Computed values

Formula & Space group & Method & Remark & Result & observed \\
\hline
Lu$_{4}$NO$_{3}$ & Pm$\bar{3}$m & PBEsol & - & VRH Poisson's ratio 0.235; polycrystalline longitudinal sound velocity 5.062 km/s; polycrystalline transverse sound velocity 2.979 km/s; θ$_{D}$^el 422.3 K & - \\
CoSnCl$_{2}$F$_{4}$ & P$\bar{1}$ & r2SCAN & doubtful: it relaxed to a cell whose proportions differ from the given one's by over 8% & VRH Poisson's ratio 0.225; polycrystalline longitudinal sound velocity 4.032 km/s; polycrystalline transverse sound velocity 2.402 km/s; θ$_{D}$^el 300.2 K & - \\
Cr3Si-type Ta$_{3}$Pt & - & LDA & - & VRH Poisson's ratio 0.320; polycrystalline longitudinal sound velocity 4.598 km/s; polycrystalline transverse sound velocity 2.366 km/s; θ$_{D}$^el 309.6 K & - \\
YCo$_{2}$NiB & P4/mmm & HSE06 & - & VRH Poisson's ratio 0.296; polycrystalline longitudinal sound velocity 6.205 km/s; polycrystalline transverse sound velocity 3.343 km/s; θ$_{D}$^el 484.9 K & - \\
B2 ScRu & Pm$\bar{3}$m & PET-OMAD-S (machine-learned potential) & - & VRH Poisson's ratio 0.345; polycrystalline longitudinal sound velocity 5.190 km/s; polycrystalline transverse sound velocity 2.525 km/s; θ$_{D}$^el 336.3 K & - \\
Ba$_{2}$AlSbO$_{6}$ & Fm$\bar{3}$m & HSE06 & - & VRH Poisson's ratio 0.247; polycrystalline longitudinal sound velocity 6.623 km/s; polycrystalline transverse sound velocity 3.841 km/s; θ$_{D}$^el 546.0 K & - \\
K$_{2}$SiCl$_{6}$ & Fm$\bar{3}$m & N12 & - & VRH Poisson's ratio 0.278; polycrystalline longitudinal sound velocity 3.111 km/s; polycrystalline transverse sound velocity 1.726 km/s; θ$_{D}$^el 194.5 K & - \\
Cs$_{2}$LiWF$_{6}$ & Fm$\bar{3}$m & PBEsol & - & VRH Poisson's ratio 0.422 & - \\
cubic BaSnO3 & Pm-3m & PBEsol & - & VRH Poisson's ratio 0.237; polycrystalline longitudinal sound velocity 6.232 km/s; polycrystalline transverse sound velocity 3.659 km/s; θ$_{D}$^el 500.6 K & Poisson's ratio 0.22 (cubic, ceramic, 298 K, about 95% dense, derived from measured E and G), longitudinal speed of sound 6373 m/s (ceramic, 95% dense, ultrasonic pulse-echo), transverse speed of sound 3.814 km/s (ceramic, 95% dense, ultrasonic pulse-echo), Debye temperature 497 K (single crystal, calorimetric, flux-grown, undoped) \\
Ge$_{2}$MnTe$_{4}$ & C2/m & PBEsol & - & VRH Poisson's ratio 0.340; polycrystalline longitudinal sound velocity 3.064 km/s; polycrystalline transverse sound velocity 1.510 km/s; θ$_{D}$^el 170.8 K & - \\
Mo$_{2}$PtRh & Cmmm & PBEsol & - & VRH Poisson's ratio 0.266; polycrystalline longitudinal sound velocity 6.137 km/s; polycrystalline transverse sound velocity 3.466 km/s; θ$_{D}$^el 469.8 K & - \\
IrBiS & P2$_{1}$3 & r2SCAN & - & VRH Poisson's ratio 0.252; polycrystalline longitudinal sound velocity 4.509 km/s; polycrystalline transverse sound velocity 2.597 km/s; θ$_{D}$^el 317.5 K & - \\
Ba$_{2}$ScZrO$_{6}$ & Fm$\bar{3}$m & LDA & - & VRH Poisson's ratio 0.273; polycrystalline longitudinal sound velocity 6.620 km/s; polycrystalline transverse sound velocity 3.698 km/s; θ$_{D}$^el 507.7 K & - \\
NaSrP & F-43m & PBEsol & - & VRH Poisson's ratio 0.266; polycrystalline longitudinal sound velocity 4.686 km/s; polycrystalline transverse sound velocity 2.645 km/s; θ$_{D}$^el 287.3 K & - \\
Lu$_{2}$InGe & Amm2 & PBEsol & - & VRH Poisson's ratio 0.258; polycrystalline longitudinal sound velocity 3.802 km/s; polycrystalline transverse sound velocity 2.171 km/s; θ$_{D}$^el 252.5 K & - \\
MgHfIrAl & F$\bar{4}$3m & LDA & - & VRH Poisson's ratio 0.311; polycrystalline longitudinal sound velocity 4.906 km/s; polycrystalline transverse sound velocity 2.570 km/s; θ$_{D}$^el 342.1 K & - \\
Y$_{6}$Al$_{2}$N & Fm$\bar{3}$m & PBEsol & - & VRH Poisson's ratio 0.220; polycrystalline longitudinal sound velocity 5.223 km/s; polycrystalline transverse sound velocity 3.129 km/s; θ$_{D}$^el 358.6 K & - \\
NbVMn$_{2}$ & Fm$\bar{3}$m & PBEsol & - & VRH Poisson's ratio 0.310; polycrystalline longitudinal sound velocity 6.868 km/s; polycrystalline transverse sound velocity 3.602 km/s; θ$_{D}$^el 514.7 K & - \\
CaSiF6 & Fm-3m & PBEsol & - & VRH Poisson's ratio 0.316; polycrystalline longitudinal sound velocity 6.489 km/s; polycrystalline transverse sound velocity 3.364 km/s; θ$_{D}$^el 452.3 K & - \\
Zr$_{3}$As & Pm$\bar{3}$n & HISS & - & VRH Poisson's ratio 0.352; polycrystalline longitudinal sound velocity 4.750 km/s; polycrystalline transverse sound velocity 2.269 km/s; θ$_{D}$^el 279.1 K & - \\
NbW2Mo & F-43m & HSE06 & - & VRH Poisson's ratio 0.302; polycrystalline longitudinal sound velocity 5.621 km/s; polycrystalline transverse sound velocity 2.995 km/s; θ$_{D}$^el 394.4 K & - \\
RbTaF6 & Fm-3m & PBEsol & - & VRH Poisson's ratio 0.351 & - \\
Ba$_{2}$ZrPtO$_{6}$ & Fm$\bar{3}$m & LDA & - & VRH Poisson's ratio 0.274; polycrystalline longitudinal sound velocity 6.306 km/s; polycrystalline transverse sound velocity 3.521 km/s; θ$_{D}$^el 493.3 K & - \\
HfZr$_{3}$N & Pm$\bar{3}$m & LDA & - & VRH Poisson's ratio 0.272; polycrystalline longitudinal sound velocity 5.528 km/s; polycrystalline transverse sound velocity 3.096 km/s; θ$_{D}$^el 393.8 K & - \\
Nb2WMo & C2/m & PBEsol & - & VRH Poisson's ratio 0.338; polycrystalline longitudinal sound velocity 5.505 km/s; polycrystalline transverse sound velocity 2.722 km/s; θ$_{D}$^el 358.4 K & - \\
ZrAuAl & F$\bar{4}$3m & LDA & - & VRH Poisson's ratio 0.306; polycrystalline longitudinal sound velocity 4.982 km/s; polycrystalline transverse sound velocity 2.633 km/s; θ$_{D}$^el 323.2 K & - \\
Sc$_{4}$P$_{3}$Se & Pm$\bar{3}$m & BEEF-vdW & - & VRH Poisson's ratio 0.218; polycrystalline longitudinal sound velocity 6.853 km/s; polycrystalline transverse sound velocity 4.116 km/s; θ$_{D}$^el 506.4 K & - \\
La$_{2}$AgCuSi$_{2}$ & P$\bar{6}$m2 & PBEsol & - & VRH Poisson's ratio 0.277; polycrystalline longitudinal sound velocity 4.783 km/s; polycrystalline transverse sound velocity 2.657 km/s; θ$_{D}$^el 315.5 K & - \\
W6AlSi & Pm-3 & PBEsol & - & VRH Poisson's ratio 0.270; polycrystalline longitudinal sound velocity 5.496 km/s; polycrystalline transverse sound velocity 3.084 km/s; θ$_{D}$^el 414.9 K & - \\
MgScPtRh & F$\bar{4}$3m & HSE06 & - & VRH Poisson's ratio 0.363 & - \\
VRuNiAu & Pmmm & PBEsol & - & VRH Poisson's ratio 0.295; polycrystalline longitudinal sound velocity 5.605 km/s; polycrystalline transverse sound velocity 3.021 km/s; θ$_{D}$^el 424.3 K & - \\
PdTl$_{2}$Br$_{6}$ & Fm$\bar{3}$m & PBEsol & - & VRH Poisson's ratio 0.327; polycrystalline longitudinal sound velocity 2.242 km/s; polycrystalline transverse sound velocity 1.137 km/s; θ$_{D}$^el 124.1 K & - \\